Calculated properties

[derived from HSE06, and from the study of self-trapping (r2SCAN+rVV10, with the carrier's self-interaction removed), with any spin-orbit correction] Na11CuSi12O12N12 (P1): calculated energy gap, corrected for any spin-orbit coupling, minus the depth of the self-trapped hole (STH) state measured from the VBM = 1.80 eV
[r²SCAN] Li6Zr2O7 (C2/c): magnetic moment = 0.00 μB per atom
[LDA] B2 PdAl (Pm-3m), compare: structure: V0 (LDA) = 13.72 Å³ per atom, E_form calculated within the LDA = -0.919 eV per atom; vs experiment: PdAl (phase not stated): formation enthalpy -180 kJ/mol
[r2SCAN+rVV10] CsKSn2O3 (R-3m): formation energy from the elements = -1.59 eV per atom
[r²SCAN] Hf7Al2C5 (R-3m): V/N = 14.9 Å³ per atom
[r2SCAN+rVV10] Na2Bi2Ti3O10 (Pc): electron effective mass = 1.54 m_e
[r2SCAN+rVV10] CaYGaGeO6 (Pc), (112) surface: surface energy γ = 1.64 J/m^2
[r²SCAN] K2ThTi2O7(100) (Cmc21): E_vac − E_VBM = 3.93 eV